First-principles data

r²SCAN run on BaSrScNbO6 (space group Cm, no. 8), (001) plane strained biaxially by +0.5% finished: largest Sr–ligand distance in the first coordination shell = 3.139 Å, relative change in the (001) interplanar spacing = -0.339 %
HSE run on BaSrCdAs2 (space group Cmc21, no. 36), (001) plane strained biaxially by -1% finished: largest Sr–ligand distance in the first coordination shell = 3.626 Å, relative change in the (001) interplanar spacing = 1.037 %
r²SCAN run on SrO3 (space group Aea2), at 10 GPa finished: largest Sr–ligand distance in the first coordination shell = 3.294 Å, volume change = -11.54 %